Computed values

compound, symmetry, system, theory, result
rhombohedral Hg2STe, R-3m, -, WC, D(E) averaged from about 0.2 eV below to about 0.2 eV above EF 0.483 states/eV per atom; average Fermi velocity 6.218 10⁵ m/s
monoclinic AsSSe2Tl3, Cm, at 4 GPa, PBEsol, average volume per atom 24.2 A^3/atom